Calculated properties

Formula; Symmetry; experiment; Theory; Result
Ca₂ScNbO₆; P2₁/c; -; r2SCAN; E_form -3.42 eV atom⁻¹
strontium metasilicate; Pm-3m; SrSiO3 (hexagonal SrSiO3): density 3.65 g/cm³ (single crystal); HSE06; "theoretical direct gap Eg^dir 5.53 eV; density 5.59 g/cm^3; energy above the lowest-energy combination of other phases 310 meV atom⁻¹"
NaSrAg₂P₂; P-3m1; -; phonons alone in PBEsol, at 300 K; electron mean free path at 300 K 15.1 nm
KBa₄Ta₃S₁₂; P1; -; r²SCAN+rVV10; "modulus of rigidity (G) 9 GPa; modulus of elasticity 24 GPa"
PbAlF₅; P4; -; r2SCAN; "density 5.59 g/cm^3; cohesive energy of the solid 4.82 eV atom⁻¹"
TiTc2Si; Fm-3m; -; r2SCAN; theoretical electronic band gap 0.00 eV
LiCu2As; Fm-3m; -; PBEsol; "density 6.85 g/cm^3; Fermi-level density of states 0.09 per eV per atom"
Na₂Ba₃Te₂F₄; I4/mmm; -; r²SCAN+rVV10; theoretical electronic band gap 3.12 eV